LiCu2PS4 [I-42m], (001) surface plane | r2SCAN meta-GGA | surface energy 0.47 J/m²
Nd3Ni2Al5 [P4/mbm], (100) surface plane, spin-restricted | r2SCAN+rVV10 | surface energy 1.53 J/m²
MgHfO3 [R3c], (02-21) surface | r2SCAN meta-GGA | surface energy 1.99 J/m²
Li2B2O4(OH)4 [P21/c], (100) surface plane | r2SCAN+rVV10 | surface energy 0.31 J/m²
Ta4GaC3 [P63/mmc], (20-23) surface | r2SCAN meta-GGA | surface energy 2.45 J/m²
Zn3WN4 [Pmn21], (110) surface | r2SCAN meta-GGA | surface energy 1.03 J/m²
Ca4ZnO5 [R-3m], (10-17) surface plane | r2SCAN meta-GGA | surface energy 0.84 J/m²
ScTiN2 [R-3m], (10-14) surface plane | r2SCAN meta-GGA | surface energy 1.41 J/m²